DFT results

formula, symmetry, case, experiment, functional, remark, result
NiAs-type IrSn, -, -, -, optB88-vdW, -, Debye temperature derived from elastic moduli 239.6 K
SnAs₄Se₇, P3̄m1, uniaxially strained by +1.2% along [112̄0], -, rev-vdW-DF2, -, "total energy per atom referenced to zero strain 0.785 meV atom⁻¹; σ (uniaxial, tension positive) 0.910 GPa"
1T-HfS₂, P3̄m1, uniaxially strained by -2% along [0001], -, HSE12, -, theoretical smallest valence-to-conduction band gap at the same k-point 3.131 eV; harmonic mean of the directional hole effective masses 0.760 m_0
CsH, Pm3̄m, -, CsH (Fm-3m): band gap 4.4 eV (at zero pressure), GW (G₀W₀@PBE), -, theoretical smallest valence-to-conduction band gap at the same k-point 4.453 eV
C₅N₄, R3c, ε_biax = +3% in the (112̄0) plane, -, r2SCAN+D3(BJ), doubtful, average electron effective mass 2.23 m_0
NaSr₂Fe₂N₃, C2/c, uniaxially strained by -1.5% along [100], -, HSE06, -, theoretical electronic band gap 1.7 eV
Ge₂Bi₂S₂Te₃, R3m, ε_biax = +1.6% in the (0001) plane, -, rev-vdW-DF2, -, theoretical electronic band gap 0.4 eV
Ge2SnSiO8, Pmmm, -, -, MACE-MPA-0+D3(BJ) (machine-learned potential), -, formation energy from the elements -2.1 eV atom⁻¹